DFT results

| compound | space group | system | theory | calculated band gap [eV] |
|---|---|---|---|---|
| CaNiF6 | R-3 | +4.5% uniaxial strain along [1-100] | DFT-HSE06 | 4.3 |
| Sr3Ti2ZrO9 | P-3m1 | biaxial ε∥ = +1.2%, (0001) plane | DFT-r2SCAN | 2.5 |
| GeAl2O4 | Ama2 | - | RS-DDH | 6.6 |
| LaAgZn2Al | Imm2 | - | DFT-r2SCAN | 0.0 |
| InGaPSb | R3m | +3.6% uniaxial strain along [0001] | DFT-r2SCAN | 0.0 |
| LuIr4Au | F-43m | fixed LuNi4Au cell | mBEEF | 0.0 |
| Si3Ge2Sn | P3m1 | -2.4% uniaxial strain along [0001], other dimensions held | DFT-HSE06 | 0.5 |
| Sr3VBiO8 | R3m | - | DFT-HSE06 | 3.5 |
| AlBiO4 | Cmcm | - | TASK | 1.2 |
| Ti5In3 | Cmmm | - | HSE12s | 0.0 |
| ZrPt2S2Te4 | P3m1 | biaxial ε∥ = +1.5%, (0001) plane | HISS | 0.0 |
| MgCdZn2O4 | I-4m2 | +3% biaxial strain in the (001) plane, other dimensions held | M06-2X | 5.5 |